low-density a-InGaZnO4 model with ρ = 4.75 g·cm⁻³, In atom (neighbours O at 2.14, 2.14, 2.15, 2.19, 2.23 and 2.48 Å; nearest metal Ga at 3.09 Å; 3.83 Å from the defect) at an O vacancy holding one H (charge 0; as H on metal; the missing O was bonded to 2 Ga and 1 Zn; nearest metals Zn at 1.7 Å, Ga at 1.7 Å, Ga at 2.7 Å, Ga at 3.6 Å and In at 3.8 Å) by HSE06 on r²SCAN geometries (remark: a learned potential made the glass; it may ionize in a larger cell; this form is never the stable one in HSE06) => site-projected s spin magnetisation (PAW sphere) 0.006 electrons, spin-up minus spin-down p occupancy of the atom's PAW sphere 0.003 electrons, d contribution to the atomic spin moment inside the PAW sphere 0.001 electrons